Simulation summary

Q: What does r2SCAN+D3(BJ)-ATM give for TaRb3Te2Po2 (space group Fmm2)?
A: The static dielectric constant is 7.8.

Task: estimate the DFT-PBEsol result for NaIn2I3 (space group Immm) (-4.5% biaxial strain in the (010) plane, other dimensions held).
Answer: static dielectric constant 16.4

Q: What does DFT-PBEsol give for bismuth selenide (space group P21/m) (under biaxial strain of -1.5% in the (100) plane) (remark: doubtful)?
A: The static dielectric constant is 48.4.
Measurements on unstrained Bi2Se3 (Sb2Te3 type) find a static permittivity of 100 (single crystal, in the basal plane, 298 K, from two-oscillator fit, far-infrared reflectivity).

Task: estimate the DFT (r2SCAN) result for scandium(III) sulfide (space group R-3c) (under biaxial strain of +1.6% in the (11-20) plane).
Answer: static dielectric constant 21.8